First-principles data

r²SCAN predicts that a (10-11) slab of hexagonal BaFeO3 has a surface energy γ of 0.94 J m⁻².